Simulation summary

Formula & Symmetry & Case & Functional & Heat of formation [eV per atom] \\
\hline
hexagonal IrB2 & #194 & - & r2SCAN meta-GGA & -0.06 \\
triclinic ordered Sr1.25Ca0.75Nb2SiO7 & #1 & - & r2SCAN meta-GGA & -3.02 \\
tetragonal LaYO2 & #99 & - & r2SCAN meta-GGA & -3.11 \\
monoclinic BaTb2O4 & #11 & nonmagnetic calculation & r2SCAN meta-GGA & -3.56 \\
hexagonal NaGaSi & #194 & - & GGA-PBEsol & -0.06 \\
Hf2Zr4Ru5Pt2 & P4/m & - & r2SCAN meta-GGA & -0.76 \\
NiPt2 & R-3m & - & r2SCAN meta-GGA & -0.12 \\
Cs3SnTe3 & C2/c & - & HSEsol & -0.99 \\